{"formula": "α-cristobalite SiO2(101) with 4.9 single silanols per nm²", "case": "band of the Si-O stretch of O bonded to Hf and Si (mixed with the Hf-O stretch of O bonded to Hf and Si; one mode per cell) at the reacting site before the step O-HfCl3* + H2Se → O-HfCl2(SeH)* + HCl (earlier: HfCl4 binds at O-H and loses Cl as HCl), 1.6 nm² cell", "xc": "GGA-PBEsol", "mean length of the stretching bonds [Å]": 1.629}
{"formula": "bare buckled-dimer Si(100)-p(2×2) surface", "case": "band of the antisymmetric Si-C stretch of CH3 bonded to Si (mixed with the rock of CH3 bonded to Si; the higher in wavenumber of 2 such; one mode per cell) at the reacting site after the step SiMe3Cl → SiMe3* + Cl*, 1.2 nm² cell", "xc": "rev-vdW-DF2", "remark": "the product may have lower forms", "mean length of the stretching bonds [Å]": 1.882}
{"formula": "NH₂/NH-terminated β-Si₃N₄(10-10) (4.5 NH₂ nm⁻², 4.5 NH nm⁻²)", "case": "band of the N-H stretch of NH bonded to two Si (5 modes per cell) at the reacting site before the step N-H* + HfCl4 → N-HfCl3* + HCl, 1.3 nm² cell", "xc": "r2SCAN+rVV10", "mean length of the stretching bonds [Å]": 1.013, "Cartesian force constant between the bond's two atoms (along the bond) [eV/Å²]": 41.1}
{"formula": "pristine Ru(0001)", "case": "band of the antisymmetric C-H stretch of CH3 bonded to Pt (6 modes per cell) at the reacting site after the step Pt(MeCp)Me3 → C9H15Pt* + H* (Pt(MeCp)Me3 dissociates at a C-H bond of the ring's methyl), 1.0 nm² cell", "xc": "r2SCAN+rVV10", "remark": "the product may have lower forms", "mean length of the stretching bonds [Å]": 1.092, "Cartesian force constant between the bond's two atoms (along the bond) [eV/Å²]": 30.5}
{"formula": "H-terminated Si₀.₅Ge₀.₅(100)-(2×1) (one H per dimer atom)", "case": "band of the antisymmetric Si-C stretch of CH3 bonded to Si (mixed with the rock of CH3 bonded to Si; 2 modes per cell) at the reacting site after the step Si-H* + SiMe3(NMe2) → Si-SiMe3* + HNMe2, 1.2 nm² cell", "xc": "GGA-PBEsol", "remark": "one random arrangement of the alloy; the product may have lower forms", "mean length of the stretching bonds [Å]": 1.877}
{"formula": "(-111) facet of monoclinic HfO₂ hydroxylated to 2.3 terminal and 2.3 bridging OH sites per nm²", "case": "band of the antisymmetric Hf-O stretch of O bonded to three Hf and Mo (mixed with the Mo-O stretch of O bonded to three Hf and Mo; the highest in wavenumber of 3 such; one mode per cell) at the reacting site after the step O-MoF5* + H2O → O-MoF4(OH)* + HF (earlier: MoF6 binds at O-H and loses F as HF), 1.3 nm² cell", "xc": "GGA-PBEsol", "remark": "other bonds also changed, which the equation doesn't show; the product may have lower forms", "mean length of the stretching bonds [Å]": 2.274}
{"formula": "pristine Mo(110)", "case": "band of the N-C stretch of CH3 bonded to N (mixed with the N-C stretch of CH2 bonded to two Mo and N; one mode per cell) at the reacting site after the step NMe2* → MeN=CH2* + H* (earlier: NMe2 is adsorbed alone), 1.1 nm² cell", "xc": "rev-vdW-DF2", "remark": "the product may have lower forms", "mean length of the stretching bonds [Å]": 1.467}